rev-vdW-DF2 run on AbA BaB configuration of single-layer WSSe atop single-layer MoSe₂ with the S face of the S-W-Se sandwich in contact, stacking sequence read from the bottom up, capital letters denote anions, lattice-matched by strain (remark: not checked against measurements) finished: potential step (top vacuum minus bottom vacuum) = 663.5 mV, interlayer shear mode (SM) frequency for rigid layers = 16.9 1/cm, rigid-layer compressional mode frequency = 30.1 1/cm
HSE run on YNiGe3 (Cmmm), r2SCAN structure, axes a < c < b finished: product of bulk resistivity and electron mean free path for current along a, with constant mean free path = 15.5 ×10⁻¹⁶ Ω m², ρλ along the b axis at constant λ = 59.5 ×10⁻¹⁶ Ω m², resistivity–mean free path product for transport along c, constant-λ approximation = 17.1 ×10⁻¹⁶ Ω m², product of bulk resistivity and electron mean free path ρ0λ (constant λ, conductivity averaged over directions) = 21.5 ×10⁻¹⁶ Ω m²
HSE06-D3(BJ)//r2SCAN+rVV10 run on chlorine-passivated Si₀.₅Ge₀.₅(100)-2×1 surface with a single Cl bonded to every dimer atom, etch step (*Ge)2(*SiCl)GeCl + Cl2(g) → (*Ge)2GeCl2 + *SiCl2 (Cl2 breaking the Ge-Si dimer bond), reacting Ge initially bonded to Cl (2.16 Å), Ge (2.44 Å), Ge (2.45 Å) and Si (2.47 Å), breaking the 2.47 Å bond, cell area 1.22 nm² (remark: r2SCAN+rVV10 missed its lab check on barriers; a lower path may exist; a state is metallic, and so sensitive to the k-mesh; its electronic state is in doubt; one random arrangement of the alloy) finished: activation energy from the adsorbed state = 1.66 eV, E(TS) − E(separated reactants) = 1.46 eV, reverse barrier = 3.08 eV, effective activation energy Ea,eff (greatest rise from any state to any later state) = 1.66 eV
GGA-PBEsol run on polar orthorhombic (Pca21) ZrO2 with Be on 3.12% of the cation sites and compensating vacancies on 1.56% of the O sites, stress-free, one quasi-random Zr31BeO63 cell, uniform polarization reversal with the polar and spacer layers swapping roles (remark: the same calculation in r2SCAN+rVV10 missed its lab check; real films switch at far lower fields) finished: theoretical intrinsic coercivity from the steepest slope of the polarization-reversal path, forward = 7.1 MV/cm, homogeneous-switching coercive field from the path's steepest slope, backward = 8.3 MV/cm
r²SCAN run on amorphous-phase InGaZnO₄, In atom (neighbours O at 2.06, 2.08, 2.11, 2.14 and 2.17 Å; nearest metal Ga at 3.07 Å; 3.7 Å from the defect) at an O vacancy (charge +1; the missing O was bonded to 1 In, 2 Ga and 1 Zn; nearest metals Ga at 1.8 Å, Zn at 2.1 Å, In at 2.3 Å, Ga at 2.3 Å and Ga at 3.4 Å) (remark: not checked against measurements; a learned potential made the glass; it may ionize in a larger cell; this method's Ga and In couplings were 30 to 70% too small in two measured radicals; the isotropic part lacks core polarization; this form is never the stable one in HSE06) finished: a_iso(¹¹⁵In) = 80.6 MHz, smallest-magnitude eigenvalue of the In-115 hyperfine matrix = 80.1 MHz, ¹¹⁵In hyperfine coupling tensor principal component (intermediate in magnitude) = 80.4 MHz, largest-magnitude principal value of the ¹¹⁵In hyperfine tensor = 81.2 MHz
rev-vdW-DF2 run on NH on the Si-terminated (110) surface of Mo₅Si₃ finished: q_Bader(ads) = -1.18 e, ΔWF on adsorption, 1.01 nm² per adsorbate = -0.27 eV, harmonic ν_max of the adsorbate = 3396 1/cm
LC-ωPBE-D3(BJ)/SMD//B3LYP-D4 with no outer waters run on aqueous conversion of [Al(C6H16NO3)(OH)(H2O)4]³⁺ (octahedral, singlet, ligand bound by 1 alcohol OH, protonated at alcohol O ×2, amine N and coordinated alcohol O) to [Al(C6H15NO3)(H2O)5]³⁺ (octahedral, singlet, ligand bound by 1 alcohol O, protonated at alcohol O ×2 and amine N), balanced by liquid water; ligand, in any protonation state: triethanolamine (remark: not checked against measurements) finished: Gibbs energy change under standard-state conditions at 25 °C = 17.3 kJ/mol
r2SCAN-D4//ωB97X-D3(BJ) run on the gas-phase ion-pair formation e⁻ + YH(OMe)2 → YH(OMe)⁺ + OCH3⁻ + e⁻ (remark: not checked against measurements) finished: minimum energy thermochemically required for the reaction at 0 K = 9.01 eV